Computed values

According to r2SCAN+rVV10, a C atom (bonded to H, 2 C and Sc; C-C 1.42 Å, C-Sc 2.46 Å; one of 8 alike) of intact adsorbed Sc(MeCp)3 on silanol-terminated SiO2 (α-cristobalite, (101) face) with 4.9 single ≡Si–OH sites per nm² (coverage 0.61 per nm²) (remark: partly dissociated, with a bond stretched by over 18%) has a length of the C–H bond of 1.08 angstrom and a height above the topmost non-hydrogen atom of the adsorbate-free surface of 4.4 angstrom. According to r2SCAN+rVV10, a C atom (in C5H5Mg; bonded to H and 2 C, and to Si of the surface; one of 2 alike) of reacted MgCp2 (split into C5H5Mg (on N and Si) and C5H5 (on Si)) on clean β-Si3N4(0001) surface (coverage 0.67 per nm²) (remark: the surface is metastable, as it has a lower form; other products may be lower) has a length of the C–H bond of 1.09 angstrom, a shortest C–C bond length of 1.51 angstrom, a largest bond length d(C–C) of 1.57 angstrom, a C(adsorbate)-Si(surface) bond distance of 1.99 angstrom and a height above the topmost non-hydrogen atom of the adsorbate-free surface of 1.3 angstrom. At the r2SCAN+rVV10 level, a C atom (in a molecule with no bond to the surface; bonded to 3 H and C; one of 4 alike) of intact adsorbed SiH3(NiPr2) on amorphous Al2O3 with 7.2 OH groups/nm² (coverage 0.90 per nm²) (remark: one small patch, and a learned potential made the glass; the surface is metastable, as it has a lower form) shows a length of the C–H bond of 1.09 angstrom, a length of the C–C bond of 1.53 angstrom and a height above the topmost non-hydrogen atom of the adsorbate-free surface of 3.6 angstrom. According to r2SCAN+rVV10, a C atom (in C2H6N; bonded to 3 H and N; C-N 1.46 Å; one of 3 alike) of the adsorbed product of the step Hf(NMe2)3* → Hf(NMe2)2* + NMe2* (earlier: Hf(NMe2)4 dissociates at its bond to NMe2) on bare TiN(100) (coverage 0.86 per nm²) (remark: the program warned about the relaxation's electronic state; the product may have lower forms) has a length of the C–H bond of 1.10 angstrom and a height above the topmost non-hydrogen atom of the adsorbate-free surface of 2.6 angstrom. At the r2SCAN+rVV10 level, a C atom (bonded to 3 H and C; one of 4 alike) of intact adsorbed Hf(NEtMe)4 on bare cubic TaN(100), distorted (coverage 0.65 per nm²) (remark: the thin slab distorts; the surface is metastable, as it has a lower form) shows a length of the C–H bond of 1.09 angstrom, a length of the C–C bond of 1.53 angstrom and a height above the topmost non-hydrogen atom of the adsorbate-free surface of 5.6 angstrom.